Simulation summary

[r2SCAN meta-GGA] Sc8Ga2Bi [C2/m]: states at the Fermi level = 0.75 per eV per atom
[r2SCAN meta-GGA] CoTe6Ti3 [R-3, rhombohedral]: states at the Fermi level = 0.49 per eV per atom
[r2SCAN meta-GGA] Hf2ZnC [R3m]: states at the Fermi level = 0.68 per eV per atom
[r2SCAN meta-GGA] CaFeGe2Ni [I-4m2, tetragonal]: states at the Fermi level = 0.46 per eV per atom
[r2SCAN meta-GGA] TiCoPtAl [F-43m]: states at the Fermi level = 0.19 per eV per atom
[r2SCAN+rVV10] Hg4Te5Zn [R3m, rhombohedral]: states at the Fermi level = 0.003 per eV per atom
[r2SCAN meta-GGA] GaNbPt [P6_3/mmc, hexagonal]: states at the Fermi level = 0.55 per eV per atom
[r2SCAN meta-GGA] Ga2MgTi2 [P4/mbm, tetragonal]: states at the Fermi level = 0.34 per eV per atom